First-principles data

- AuCu₂Ag₅ (space group #25): r2SCAN meta-GGA electronic density of states near the Fermi level (within about 0.4 eV) 0.265 states/eV per atom
- Cr₂TiS₆ (space group #12), [010] axis strained uniaxially by +1.5%: TASK net spin moment 0.48 μ_B/atom
- SiH₃BrClF (space group #62): HSE06+D3(BJ) (remark: doubtful) hole eff. mass (directional harmonic avg.) 3.507 m₀
- C₁₈H₁₀Cl₂O₂S₂ (space group #2): HSE06+D3(BJ) (remark: doubtful: it includes the strain energy of another functional's geometry) E_form -0.12 eV atom⁻¹
- Al₂CaSrO₅ (space group #8): DFT (PBEsol) strong-absorption onset (α = 10 μm⁻¹) 5.048 eV, power reflection coefficient at 589 nm 10.25 %, real refractive index (589 nm) 1.942, k at 589 nm 0.000, real refractive index (193 nm) 2.355, k at 193 nm 0.369
- Mn3Fe2Pt (space group P3m1): OFR2 (remark: not the ground state; doubtful: it includes the strain energy of another functional's geometry) E_form 0.22 eV atom⁻¹
- GaIn₅As₂Sb₄ (space group #6), [010] axis strained uniaxially by -0.5%: r2SCAN meta-GGA atomic volume 25.7 Å³/atom
- Cu₈Ag (space group #12): r2SCAN meta-GGA E_form 0.05 eV atom⁻¹
- MnCd₃S₃Se (space group #123): PET-OMat-S (machine-learned potential) (remark: not the ground state; without LO-TO splitting) highest Γ-point phonon frequency 234 1/cm
- bismuth tungstate (space group #41): DFT (PBEsol) hole eff. mass (directional harmonic avg.) 4.248 m₀
- InScLa₂O₆ (space group #14): HSE06 hybrid DFT (remark: doubtful) hole eff. mass (directional harmonic avg.) 1.232 m₀
- CuAuRb₂Te₂ (space group #12): B3LYP calculated minimum vertical band gap 2.874 eV
- Pb5ZnS3Te3 (space group P3m1): SevenNet-l3i5 (machine-learned potential) (remark: without LO-TO splitting) highest Γ-point phonon frequency 213 1/cm
- Al₆CuAgCo₂ (space group #156), at 12 GPa: HSE06 hybrid DFT calculated band-gap energy 0.00 eV
- ordered PdPtSi₀.₇₅Ge₀.₂₅ (space group #107): HISS electronic density of states near the Fermi level (within about 0.4 eV) 0.151 states/eV per atom
- GaNi₆Ti (space group #123): DFT (PBEsol) electronic density of states near the Fermi level (within about 0.2 eV) 0.791 states/eV per atom